Calculated properties

Crystal & Case & Method & Remark & Intrinsic activation energy of the surface step, from the adsorbed reactant [eV] \\
\hline
Rh(C2H4)Cl2* fragmentation step giving RhCl2* + C2H4* on an Rh(111) slab & - & optB88-vdW//rev-vdW-DF2 & the same calculation in rev-vdW-DF2 missed its lab check & 0.40 \\
reaction MoHCp(CO)2* → MoHCp(CO)* + CO* on Mo(110) & - & rev-vdW-DF2 & this method missed its lab check & 0.45 \\
reaction RuO(cymene)* → Ru(cymene)* + O* on Ru(10-15) & cymene: p-cymene & rev-vdW-DF2 & this method missed its lab check; a bond is so stretched that an adsorbate may be little more than its pieces; the barrier may be far too high, as the path may not begin at the reactant's lowest pose & 0.49 \\